Ag2GeTe3 (010) [Imm2], 13.1 Å thick film by MS0 -> density of states within about 0.2 eV of the Fermi level 0.250 states/eV per atom
Y3Cu2In3 [P-62m], (10-10) surface, 12.9 Å film by DFT (PBEsol) -> density of states within about 0.2 eV of the Fermi level 0.811 states/eV per atom
Sc3SiTe2 (010) [C2/m], 18.0 Å thick film by DFT (PBEsol) -> density of states within about 0.2 eV of the Fermi level 0.446 states/eV per atom
Sr6Pt2Au (11-20) [P-31m], 3.7 Å thick film by r2SCAN meta-GGA -> density of states within about 0.2 eV of the Fermi level 0.588 states/eV per atom
copper germanium sulfide [Imm2] by SG4 -> density of states within about 0.2 eV of the Fermi level 0.090 states/eV per atom
Fe3CoNi (110) [P4mm], 6.9 Å thick film by HSE06 hybrid DFT -> density of states within about 0.2 eV of the Fermi level 0.307 states/eV per atom, spin polarisation near the Fermi level -43.06 %, largest spin moment on one atom 3.330 μB
MgYRh (10-10) [P-62m], 12.5 Å thick film by TASK -> density of states within about 0.2 eV of the Fermi level 0.380 states/eV per atom
Ge2SbTe4 (110) [C2/m], 7.8 Å thick film by r2SCAN meta-GGA -> density of states within about 0.2 eV of the Fermi level 0.463 states/eV per atom
Ag6Al (001) [C2/m], 18.8 Å thick film by HSE06 hybrid DFT -> density of states within about 0.2 eV of the Fermi level 0.245 states/eV per atom
gallium antimonide [I-4m2] by DFT (PBEsol) -> density of states within about 0.2 eV of the Fermi level 0.386 states/eV per atom, mean Fermi velocity 12.21 10⁵ m/s
ordered ScTa0.5Nb0.5Ge, (001)-oriented slab, around 15 angstroms thick, outermost scandium swapped out for zirconium by optB86b-vdW -> density of states within about 0.2 eV of the Fermi level 1.101 states/eV per atom
Ir3Rh (111) [Pm-3m], 8.8 Å thick film by HSE06 hybrid DFT (remark: doubtful) -> density of states within about 0.2 eV of the Fermi level 0.845 states/eV per atom
Ru5Rh (100) [C2/m], 4.7 Å thick film by DFT (PBEsol) -> density of states within about 0.2 eV of the Fermi level 1.201 states/eV per atom
VWRu, (100)-oriented slab, around 8 angstroms thick, outermost ruthenium swapped out for iron by r2SCAN meta-GGA (remark: doubtful) -> density of states within about 0.2 eV of the Fermi level 0.917 states/eV per atom, spin polarisation near the Fermi level -29.05 %, largest spin moment on one atom 2.941 μB
Mg2PtSn (0001) [P63/mmc], 8.4 Å thick film by DFT-LDA (remark: doubtful) -> density of states within about 0.2 eV of the Fermi level 0.376 states/eV per atom
LaAu2ZnGa2 [P-3m1] by LDA (VWN) -> density of states within about 0.2 eV of the Fermi level 0.477 states/eV per atom